Calculated properties

1. (0001)-oriented trigonal Co2Si3 surface [P-3m1], 18.5 Å thick: PBEsol workfunction 4.72 eV
2. BaLa2SnO6 [P21/c], (001) surface, 17.4 Å film: HISS ionization energy 5.12 eV
3. ScCu5 [F-43m]: r2SCAN lattice parameter a 6.824 angstrom, mass density 7.581 g/cc, average nearest-neighbor distance 2.542 angstrom, average distance from Cu to its 6 nearest neighbors 2.496 angstrom
4. HfMnPd6 [P4/mmm]: WC electronic DOS in a window of about ±0.4 eV centered on the Fermi energy 0.728 states/eV per atom, spin polarisation of the electronic states near the Fermi level 11.70 %, largest local magnetic moment (spin contribution) 4.012 μ_B